| Compound | Space group | System | Method | Remark | Result |
|---|---|---|---|---|---|
| MgZn₃Se₃Te | P3m1 | - | PET-OMAD-S (machine-learned potential) | - | Voigt–Reuss–Hill shear modulus 21.33 GPa; Young's modulus (Voigt–Reuss–Hill average) 56.53 GPa; C11 84.77 GPa; C12 41.87 GPa; C13 33.12 GPa; C33 98.74 GPa |
| NbMoPt₄ | Pmmm | - | vdW-DF3-opt1 | - | ΔHf -0.56 eV atom⁻¹ |
| KInS2 | R3m | - | PET-OMAD-S (machine-learned potential) | - | C44 21.26 GPa; ν_VRH 0.282; speed of sound (longitudinal, polycrystalline) 4.480 km s⁻¹; transverse sound velocity vt of the polycrystalline aggregate 2.470 km s⁻¹; θD^el 286.0 K |
| SrNiCuGa | R3m | - | DFT-HSE06 | - | volume per atom 20.3 A^3/atom |
| Co₄GaAl₂Sn | Pmmm | - | PET-OMat-S (machine-learned potential) | - | transverse sound velocity vt of the polycrystalline aggregate 2.718 km s⁻¹; θD^el 388.9 K |
| h-boron nitride | - | biaxially strained by +2.4% in the (0001) plane, cell otherwise fixed | r²SCAN+rVV10 | - | total energy per atom referenced to zero strain 33.16 meV/atom; average in-plane normal stress (+ tensile, − compressive) 24.32 GPa |
| TaCu3Zn2 | P4/mmm | - | vdW-DF-C09 | - | electronic density of states near the Fermi level (within about 0.2 eV) 0.411 states/eV per atom |
| Ga₂AlPSb₂ | Imm2 | - | DFT-r2SCAN | - | volume per atom 25.8 A^3/atom |
| Ba₅Sb₂OSe | P4/mmm | - | DFT-PBEsol | - | calculated bandgap energy 0.49 eV |
| CaCo₂Ge₂ | I4/mmm | - | LAK | - | volume per atom 16.5 A^3/atom |
| Cd₂Hg₃Zn₃S₈ | P3m1 | - | PET-MAD-S 1.6 (machine-learned potential) | without LO-TO splitting | highest optical phonon frequency at Γ 337 cm-1 |
| NbIrGe | F4̄3m | in the unit cell of NbIrSn | DFT-HSE06 | - | calculated minimum direct band gap 1.978 eV |
| SrCuZn₂In | Imm2 | - | DFT-r2SCAN | - | λe-ph 0.502; 300 K electron mean free path 7.340 nm |
| chalcopyrite CuBSe₂ | I4̄2d | uniaxially strained by -3% along [110] | MS-PBEl | - | volume per atom 16.7 A^3/atom |
| ZrTiS4Br4 | C2 | - | rVV10 | - | calculated bandgap energy 0.99 eV |
| BaIn₂S₂Se₂ | Cccm | - | AM05 | - | CBM effective mass 0.26 m₀ |